clean, 2×1-reconstructed (001) face of silicon, band of the Si-H stretch of SiH bonded to C and two Si (one mode per cell) at the reacting site after the step Si2H6(g) → Si2H5* + H* (at the two atoms of one dimer (bare Si and bare C)), computational cell 2.4 nm² in area / DFT (PBEsol) (remark: not checked against measurements; the product may have lower forms; rough, from few k-points) / IR intensity per cell summed over both in-plane directions 4.7 km/mol